First-principles data

hafnium(IV) silicate [I41/amd, tetragonal], Si_{Hf}-Y_{Hf} pair, charge 0, spin 1/2, about Cs symmetry, nucleus: Hf with 8 O at 2.08 to 2.29 Å, 4.13 Å from the atom with the most spin | PBEsol on HSE06 geometries (remark: a lower, rearranged state exists) | Voronoi atomic spin population ρ: 0.000 electrons
restructured amorphous Si3N4 with fluorine and NH, one impact of a neutral 25 eV Ne atom, incident along the surface normal, on a trajectory passing 1.77 Å from the H atom 0.7 Å above the top and 1.30 Å from the N atom at the top, substrate at 0 K, at the moment of maximum force on the projectile | r2SCAN+rVV10 on r2SCAN geometries (remark: not checked against measurements; one trajectory, not a mean; a learned potential made the glass) | relative potential energy (reference: substrate at rest, projectile far from the surface): 12.78 eV
a single Ni adatom on Ir(111), unreacted with the surface | RPBE (remark: the same calculation in r2SCAN+rVV10 missed its lab check) | adatom binding energy E_b, free-atom reference (positive = bound): 3.51 eV
GaN(0001) with F at three quarters of a monolayer relative to the top Ga layer, top Ga atom (originally bonded to 3 N and 3 F) carrying 2 Br (the surface has 2 F fewer), A = 1.40 nm² per surface cell | r2SCAN+rVV10 (remark: a state may be metastable; the polar slab has an unscreened field) | Bader charge on Ga: 1.75 e | total net charge on the ligands (Bader): -0.95 e | Δz of the Ga atom (positive outward): -0.09 angstrom | minimum bond length of the Ga atom to the surface: 1.93 angstrom | number of bonds anchoring the gallium atom to the surface that remain: 4
amorphous In-Ga-Zn oxide (In:Ga:Zn = 2:1:2), O atom (bonded to 2 In and 1 Zn; 2.95 Å from the defect) at an O vacancy (charge +2; the missing O was bonded to 2 In, 1 Ga and 1 Zn; nearest metals Zn at 2.0 Å, Ga at 2.5 Å, In at 2.6 Å, In at 2.7 Å and Ga at 2.8 Å) | DFT (r2SCAN) (remark: not checked against measurements; a learned potential made the glass; without the cell's charged background, about 0.2 eV higher per unit of positive charge; with the core hole its sign may differ) | initial-state contribution to the O 1s binding energy shift from the average over O atoms in the defect-free film: -0.27 eV | initial-state ΔBE(O 1s) vs. the same atom without the defect: 0.17 eV
(101)-oriented alpha-cristobalite SiO2 with 4.9 Q3 Si-OH surface sites per nm², band of the O-H stretch of hydrogen-bonded OH bonded to Si (the lower in wavenumber of 2 such; one mode per cell) at the reacting site after the step O-SiMe3* + SiH(NMe2)3 → O-SiH(NMe2)2* + SiMe3(NMe2) (earlier: SiMe3(NMe2) binds at O-H and loses NMe2 as HNMe2), A_cell = 1.6 nm² | DFT (PBEsol) (remark: not checked against measurements; the product may have lower forms) | integrated IR absorption intensity per cell, polarised along the surface normal: 840 km/mol
HfO2(-111) (monoclinic, clean surface), surface O atom (bonded to 2 Hf, and to Zr of the adsorbate; level with the adsorbate-free surface's top heavy atom) beside the adsorbed product of the step Zr(NMe2)4 → Zr(NMe2)3* + NMe2*, surface coverage 0.76 nm⁻² | r2SCAN ΔSCF on r2SCAN+rVV10 geometries (remark: its lab check passed, but had no case like this; the product may have lower forms) | O 1s binding energy (referenced to the vacuum level of the adsorbate-free surface, calibrated to one measured line): 535.32 eV | O 1s relative binding energy (substrate line set to zero): -0.16 eV | initial-state part of BE(O 1s) − BE(substrate O 1s): -0.19 eV | final-state contribution to the O 1s core-level shift relative to the substrate peak: 0.03 eV
tantalum diboride [P6/mmm, hexagonal], Au diffusing by the vacancy mechanism, replacing tantalum, with a tantalum-site vacancy as its partner | PBEsol on r2SCAN geometries (remark: the same calculation in r2SCAN missed its lab check) | activation energy of diffusion at a fixed vacancy concentration: 4.97 eV
c-diindium trioxide, Rh_{In} center, charge +2, spin 1, on the In site with 6 O at a mean 2.18 Å, about Ci symmetry, nucleus: In with 6 O at 2.10 to 2.27 Å, 3.87 Å from the atom with the most spin, mean of 2 alike | hybrid DFT (HSE06) | quadrupolar coupling constant C_Q of ¹¹⁵In: -159 MHz | asymmetry parameter of the electric-field-gradient (EFG) tensor: 0.46 | Voronoi atomic spin population ρ: 0.000 electrons | s-orbital spin population in the atom's PAW sphere: -0.002 electrons | p-projected spin magnetization within the atom's PAW sphere: -0.001 electrons | N_d↑ − N_d↓ in the atom's PAW sphere: 0.002 electrons
substitution of H2O in [GaI(H2O)5]²⁺ by I⁻ to give [GaI2(H2O)4]⁺ in water | r2SCAN-D4/SMD//B3LYP-D4 with no outer waters (remark: the same calculation in ωB97M-V/SMD missed its lab check; the method's mean absolute error on like measurements is 10.1 log units) | binding constant expressed as log10 K at 25 °C: 1.9
a-Si:H with 10 at.% H (H12Si108 model), one Kr atom, most stable site in a single supercell, center 2.16 Å from the nearest unperturbed host atom, shortest guest–host distance d(Kr–H) = 2.54 Å | PBE0-D3(BJ) on r2SCAN+rVV10 geometries (remark: not checked against measurements; a learned potential made the glass) | insertion energy (from the gas phase, negative when bound): 0.20 eV
SiMe3Cl adsorbed on bare anatase TiO2(001), coverage 0.78 per nm², reacted: split into SiC3H9 (on O) and Cl (on Ti), 1 Si-Cl bond opened | rev-vdW-DF2//r2SCAN+rVV10 (remark: not checked against measurements; the real surface's reconstruction is left out; the surface is metastable, as it has a lower form; other products may be lower) | reactive adsorption energy E_ads vs. gas-phase adsorbate (more negative = stronger binding): -2.08 eV
adsorbate-free Si(001)-(2×1) strained biaxially by +1.5% in the surface plane, neutral Ga atom on Si's site, lateral cell area of 2.44 nm² | r2SCAN+rVV10 (remark: a bare dimer is flat rather than buckled in some state; on this stretched face a flat dimer may be lower) | average bond length between a Ga atom in the sixth atomic layer and its host neighbors: 2.40 angstrom | mean Ga–host bond length in the ninth atomic layer: 2.39 angstrom
RuF4* → RuF3* + F* on C-precovered, Al-terminated RuAl(100) (7.4 C/nm²), lateral cell area: 1.07 nm² | rev-vdW-DF2 (remark: the layer has a lower arrangement that the search missed; the surface itself rearranges; counts from the reactant's rearranged layer; the search may have missed a lower arrangement of the layer; further bonds break past the saddle) | zero-point energy contribution to the forward activation barrier: -0.03 eV
glassy MgSiO3, reaction Si-O + HBr → Si-Br + H-O of one molecule with one Si-O bond, local environment of one typical 1.62 Å bond: 4 O around the attacked Si, 1 Si and 2 Mg around the leaving O, whose remaining bonds make 100° and 141° with that bond | rev-vdW-DF2 on r2SCAN+rVV10 geometries (remark: the same calculation in r2SCAN+rVV10 missed its lab check on reaction energies; a learned potential made the glass; other bonds change too; the search is unsure in glasses with a metal; the molecule falls apart with no barrier; the attacked bond doesn't fully break; includes a lasting rearrangement of the glass) | ΔE_r with respect to the isolated gas molecule and the empty glass host (exothermic if < 0): 1.64 eV
ordered Sc0.125Al0.875N [Cm, monoclinic], Pb_{Al} center, chemically ordered alloy, 2a site, 4 N neighbors, mean bond length 1.91 Å | G₀W₀@r2SCAN + r2SCAN relaxation energies (remark: spin-orbit coupling matters here, and is left out; a charge may not be stable; the host's gap may be too narrow; not converged with the cell's size; not checked against measurements) | transition level ε(-2/-1) measured from the VBM: 5.56 eV
aluminium nitride, Ge_{Al}-Zn_{Al} pair, charge -1, spin 1/2, about C1 symmetry, nucleus: N with 3 Al at 1.86 to 1.88 Å and 1 Ge at 1.99 Å, 1.99 Å from the atom with the most spin | r2SCAN on HSE06 geometries (remark: this charge is never the stable one; in a test radical the isotropic part was over 25% off the all-electron value) | ¹⁴N isotropic hyperfine coupling constant: 77.5 MHz | axial part b of the ¹⁴N hyperfine interaction (A∥ = a_iso + 2b): 6.44 MHz
adsorbed CHC on the (100) surface of rhodium, lateral cell area: 1.16 nm² | rev-vdW-DF2 | integral formation energy per adsorbate at 0.9 nm⁻², CH4(g)/H2(g) references: 1.78 eV | integral formation energy per adsorbate at 3.4 nm⁻², CH4(g)/H2(g) references: 1.81 eV | integral formation energy per adsorbate at 5.2 nm⁻², CH4(g)/H2(g) references: 1.88 eV | integral formation energy per adsorbate at 6.9 nm⁻², CH4(g)/H2(g) references: 1.94 eV | integral formation energy per adsorbate at 7.7 nm⁻², CH4(g)/H2(g) references: 2.24 eV | integral formation energy per adsorbate at 8.6 nm⁻², CH4(g)/H2(g) references: 2.51 eV
Ru(0001) with 1 ML of H in fcc sites, O atom (in a molecule with no bond to the surface; bonded to C and Al) of intact adsorbed AlMe2(OiPr), surface coverage 0.99 nm⁻² | RPBE ΔSCF on r2SCAN+rVV10 geometries (remark: not checked against measurements; at best metastable, as a reacted form is lower) | core-level O 1s binding-energy shift (relative to O bonded to C and Al in gaseous AlMe2(OiPr), after adding the adsorbate-free surface's work function): -1.49 eV
InF3 (01-12), ligand transfer F* + SiCl4 → Cl* + SiFCl3, which hands Cl to a top In atom (originally bonded to 6 F; already with 2 Cl in place of as many F), A = 1.17 nm² per surface cell | ωB97M-V//r2SCAN+rVV10 (remark: r2SCAN+rVV10 missed its lab check on barriers; a higher saddle may lie on the way; other bonds change too; the saddle covers only a later part of the step; the saddle covers only part of the step) | reverse activation barrier relative to the adsorbed products: 1.89 eV
beta-gallium sesquioxide [C2/m, monoclinic], Li_{Ga}-S_{O} pair, charge -2, on the O site with 3 Ga at 1.84 to 1.94 Å and the Ga site with 4 O at 1.84 to 1.87 Å, atom: Li with 3 O at 1.82 to 1.87 Å and 1 S at 2.27 Å, part of the defect | PBEsol ΔSCF on r2SCAN geometries (remark: such values missed their lab check, which had only other elements) | Li 1s XPS chemical shift vs. Li on the Ga site (q = -2): -0.76 eV
reaction Si3H8* → SiH3SiHSiH3* + H* on Si-terminated CoSi2(111) precovered with 2.7 Me-amd per nm², 1.49 nm² cell, Me-amd: N,N'-dimethylacetamidinate | r2SCAN+rVV10//rev-vdW-DF2 (remark: the same calculation in rev-vdW-DF2 missed its lab check on clean surfaces' barriers; the layer rearranges into a lower form than its reference; the layer has a lower arrangement that the search missed; the surface itself rearranges; the layer rearranges into a higher form than its reference, and a lower one may exist) | E_a of the reverse step, with the products adsorbed apart as the reference: 1.68 eV
ZnF2(110), top Zn atom (originally bonded to 5 F) carrying 2 CF3COO (the surface has 2 F fewer), 1.65 nm² cell | r2SCAN+rVV10 (remark: a state may be metastable) | Bader charge on Zn: 1.50 e | total net charge on the ligands (Bader): -1.42 e | Δz of the Zn atom (positive outward): 0.13 angstrom | minimum bond length of the Zn atom to the surface: 2.02 angstrom | number of bonds anchoring the zinc atom to the surface that remain: 4
iridium monosilicide [Pnma, orthorhombic], Rh_{Si} center | DFT (r2SCAN) | Rh Bader charge: -0.14 e | local magnetic moment on Rh: 0 μB | relaxation volume: 3.2 Å³ | shortest Rh-Si interatomic distance: 2.53 angstrom | shortest Rh-Ir interatomic distance: 2.59 angstrom